DFT-r2SCAN run on Ti4Rh5Cu (P4/mmm) finished: states at the Fermi level per eV per atom of its element (Ti 3d) = 0.87, states at the Fermi level per eV per atom of its element (Rh 4d) = 0.51, states at the Fermi level per eV per atom of its element (Cu 3d) = 0.039
DFT-r2SCAN run on Ti₂NiAl₃ (P6₃/mmc, hexagonal) finished: states at the Fermi level per eV per atom of its element (Ti 3d) = 1.00, states at the Fermi level per eV per atom of its element (Ni 3d) = 0.51, states at the Fermi level per eV per atom of its element (Al 3p) = 0.14
DFT-r2SCAN run on Ti2NbC2 (C2/c) finished: states at the Fermi level per eV per atom of its element (Ti 3d) = 0.66, states at the Fermi level per eV per atom of its element (Nb 4d) = 0.62, states at the Fermi level per eV per atom of its element (C 2p) = 0.10
r2SCAN+rVV10 run on RhBi₃Te (P2₁/m, monoclinic) finished: states at the Fermi level per eV per atom of its element (Rh 4d) = 0.65, states at the Fermi level per eV per atom of its element (Bi 6s) = 0.046, states at the Fermi level per eV per atom of its element (Bi 6p) = 0.41, states at the Fermi level per eV per atom of its element (Te 5s) = 0.035, states at the Fermi level per eV per atom of its element (Te 5p) = 0.43
DFT-r2SCAN run on La₁₅Mg₄Al (P4/mmm, tetragonal) finished: states at the Fermi level per eV per atom of its element (La 5d) = 1.19, states at the Fermi level per eV per atom of its element (La 4f) = 0.13, states at the Fermi level per eV per atom of its element (Al 3p) = 0.45
DFT-r2SCAN run on Y₃Pt₂ (P3̄m1, trigonal) finished: states at the Fermi level per eV per atom of its element (Y 4d) = 0.47, states at the Fermi level per eV per atom of its element (Pt 5d) = 0.094
DFT-r2SCAN run on Sc₄W₂Sn₃C₃ (C2/c, monoclinic) finished: states at the Fermi level per eV per atom of its element (Sc 3d) = 0.23, states at the Fermi level per eV per atom of its element (W 5d) = 0.55, states at the Fermi level per eV per atom of its element (Sn 5s) = 0.019, states at the Fermi level per eV per atom of its element (Sn 5p) = 0.15, states at the Fermi level per eV per atom of its element (C 2p) = 0.062
DFT-r2SCAN run on BaSrAuGe3 (Fmmm) finished: states at the Fermi level per eV per atom of its element (Ba 5d) = 0.16, states at the Fermi level per eV per atom of its element (Sr 4d) = 0.18, states at the Fermi level per eV per atom of its element (Au 5d) = 0.028, states at the Fermi level per eV per atom of its element (Ge 4s) = 0.006, states at the Fermi level per eV per atom of its element (Ge 4p) = 0.14
DFT-r2SCAN run on La₂Pd₄AuSn₃ (P4̄m2, tetragonal) finished: states at the Fermi level per eV per atom of its element (La 5d) = 0.90, states at the Fermi level per eV per atom of its element (La 4f) = 0.10, states at the Fermi level per eV per atom of its element (Pd 4d) = 0.29, states at the Fermi level per eV per atom of its element (Au 5d) = 0.14, states at the Fermi level per eV per atom of its element (Sn 5s) = 0.052, states at the Fermi level per eV per atom of its element (Sn 5p) = 0.67
DFT-r2SCAN run on AgSe (C2/c, monoclinic) finished: states at the Fermi level per eV per atom of its element (Ag 4d) = 0.15, states at the Fermi level per eV per atom of its element (Se 4p) = 0.50
DFT-r2SCAN run on Pd3Bi (Pmma) finished: states at the Fermi level per eV per atom of its element (Pd 4d) = 0.31, states at the Fermi level per eV per atom of its element (Bi 6s) = 0.14, states at the Fermi level per eV per atom of its element (Bi 6p) = 0.39
DFT-r2SCAN run on MgIn₂Sn₂ (P4/mbm, tetragonal) finished: states at the Fermi level per eV per atom of its element (In 5s) = 0.15, states at the Fermi level per eV per atom of its element (In 5p) = 0.33, states at the Fermi level per eV per atom of its element (Sn 5s) = 0.062, states at the Fermi level per eV per atom of its element (Sn 5p) = 0.43
DFT-r2SCAN run on Ti₈GeSb₂ (C2/m, monoclinic) finished: states at the Fermi level per eV per atom of its element (Ti 3d) = 0.78, states at the Fermi level per eV per atom of its element (Ge 4s) = 0.008, states at the Fermi level per eV per atom of its element (Ge 4p) = 0.070, states at the Fermi level per eV per atom of its element (Sb 5s) = 0.009, states at the Fermi level per eV per atom of its element (Sb 5p) = 0.072
DFT-r2SCAN run on Mo₂Cr (Cmcm, orthorhombic) finished: states at the Fermi level per eV per atom of its element (Mo 4d) = 0.31, states at the Fermi level per eV per atom of its element (Cr 3d) = 0.36
DFT-r2SCAN run on Zr4ZnGeC2 (P-6m2) finished: states at the Fermi level per eV per atom of its element (Zr 4d) = 0.75, states at the Fermi level per eV per atom of its element (Zn 3d) = 0.016, states at the Fermi level per eV per atom of its element (Ge 4s) = 0.007, states at the Fermi level per eV per atom of its element (Ge 4p) = 0.13, states at the Fermi level per eV per atom of its element (C 2p) = 0.10
DFT-r2SCAN run on Ir2NbGa (P4/mmm) finished: states at the Fermi level per eV per atom of its element (Ir 5d) = 0.30, states at the Fermi level per eV per atom of its element (Nb 4d) = 0.76, states at the Fermi level per eV per atom of its element (Ga 4s) = 0.010, states at the Fermi level per eV per atom of its element (Ga 4p) = 0.096
DFT-r2SCAN run on Ti₈FeSi₂ (Immm, orthorhombic) finished: states at the Fermi level per eV per atom of its element (Ti 3d) = 0.92, states at the Fermi level per eV per atom of its element (Fe 3d) = 0.51, states at the Fermi level per eV per atom of its element (Si 3p) = 0.13
DFT-r2SCAN run on La2Pd2Ga3 (C2/m) finished: states at the Fermi level per eV per atom of its element (La 5d) = 0.73, states at the Fermi level per eV per atom of its element (La 4f) = 0.084, states at the Fermi level per eV per atom of its element (Pd 4d) = 0.15, states at the Fermi level per eV per atom of its element (Ga 4s) = 0.042, states at the Fermi level per eV per atom of its element (Ga 4p) = 0.35
DFT-r2SCAN run on Zr₃PdZn₈ (R3m, rhombohedral) finished: states at the Fermi level per eV per atom of its element (Zr 4d) = 0.78, states at the Fermi level per eV per atom of its element (Pd 4d) = 0.13, states at the Fermi level per eV per atom of its element (Zn 3d) = 0.010
DFT-r2SCAN run on La₂Pd₃Al (P6₃/mmc, hexagonal) finished: states at the Fermi level per eV per atom of its element (La 5d) = 0.94, states at the Fermi level per eV per atom of its element (La 4f) = 0.18, states at the Fermi level per eV per atom of its element (Pd 4d) = 0.37, states at the Fermi level per eV per atom of its element (Al 3p) = 1.27
DFT-r2SCAN run on HfTcSn (I4/mmm, tetragonal) finished: states at the Fermi level per eV per atom of its element (Hf 5d) = 0.28, states at the Fermi level per eV per atom of its element (Tc 4d) = 0.64, states at the Fermi level per eV per atom of its element (Sn 5s) = 0.007, states at the Fermi level per eV per atom of its element (Sn 5p) = 0.10
DFT-r2SCAN run on ordered HfGe₀.₅Si₀.₅ (P2₁/m, monoclinic) finished: states at the Fermi level per eV per atom of its element (Hf 5d) = 0.27, states at the Fermi level per eV per atom of its element (Ge 4s) = 0.006, states at the Fermi level per eV per atom of its element (Ge 4p) = 0.059, states at the Fermi level per eV per atom of its element (Si 3p) = 0.050
DFT-r2SCAN run on Mg₃Ir₄Si (I4/mmm, tetragonal) finished: states at the Fermi level per eV per atom of its element (Ir 5d) = 0.30, states at the Fermi level per eV per atom of its element (Si 3p) = 0.19
DFT-r2SCAN run on Sr₂NiPdAl₄ (Amm2, orthorhombic) finished: states at the Fermi level per eV per atom of its element (Sr 4d) = 0.45, states at the Fermi level per eV per atom of its element (Ni 3d) = 0.35, states at the Fermi level per eV per atom of its element (Pd 4d) = 0.14, states at the Fermi level per eV per atom of its element (Al 3p) = 0.40